DFT results

compound & symmetry & system & method & remark & result \\
\hline
LaAg4Al3 & R-3m & on the lattice of LaPd4Al3 & OFR2 & - & density of states within about 0.2 eV of the Fermi energy 0.391 states/eV per atom \\
Ba$_3$FeTa$_2$O$_9$ & P$\bar{3}$m1 & -1.5% biaxial strain in the (0001) plane & DFT (r2SCAN) & - & magnetic moment per atom 0.27 μB per atom \\
C$_6$FI$_2$N$_3$O$_6$ & C2 & - & HSE06+D3 & - & calculated minimum vertical band gap 3.226 eV \\
H3Te2 & P1 & - & r²SCAN+D3(BJ) & - & volume per atom 20.4 Å³/atom \\
MgTaCo$_6$ & P4/mmm & - & DFT (r2SCAN) & without LO-TO splitting & highest optical phonon frequency at Γ 371 cm^-1 \\
ScHfBi & P4/nmm & - & DFT (PBEsol) & - & volume per atom 23.3 Å³/atom \\
Sn$_3$PtS$_7$Te & R3m & +1% uniaxial strain along [0001] & hybrid DFT (HSE06) & - & calculated VBM–CBM gap 1.14 eV \\
CoCu$_4$In & F$\bar{4}$3m & +1.6% biaxial strain in the (001) plane, other dimensions held & mBEEF & doubtful: the cells may be in different spin or electronic states, so their differences needn't come from the stated change & magnetic moment per atom 0.36 μB per atom \\
Ti$_2$Ag$_5$ & R$\bar{3}$m & - & MACE-MPA-0 (machine-learned potential) & - & volume per atom 17.9 Å³/atom \\
CaTiH5 & Imma & - & PBEsol+DMFT & - & long-time d-shell moment in the paramagnet (maximum over sites) 0.502 Bohr magnetons; largest instantaneous d-shell moment m$_{inst}$ 1.510 Bohr magnetons; mass enhancement m*/m 1.778 \\
Mn3MoO6 & R-3 & - & DFT (PBEsol) & - & magnetic moment per atom 1.20 μB per atom \\
NiPt$_3$O$_8$ & P$\bar{3}$m1 & +2.25% biaxial strain in the (0001) plane, other dimensions held & hybrid DFT (HSE06) & - & calculated VBM–CBM gap 1.93 eV \\
Gd$_3$S$_2$F$_4$ & I4/mmm & - & DFT (PBEsol) & - & volume per atom 16.1 Å³/atom \\
ScRh$_3$Co$_3$Ge$_4$ & P$\bar{6}$m2 & - & DFT (PBE) & - & volume per atom 14.3 Å³/atom \\
Sc$_2$RuCu & Fm$\bar{3}$m & - & vdW-DF3-opt1 & - & density of states within about 0.2 eV of the Fermi energy 0.543 states/eV per atom; average electron speed at the Fermi level 5.489 10⁵ m/s; Voigt–Reuss–Hill shear modulus 49.24 GPa; VRH Young's modulus 131.1 GPa; elastic constant C$_{11}$ 178.7 GPa; elastic constant C$_{12}$ 105.3 GPa \\
NbRu2Al3 & P4/mmm & - & DFT (r2SCAN) & - & volume per atom 14.4 Å³/atom \\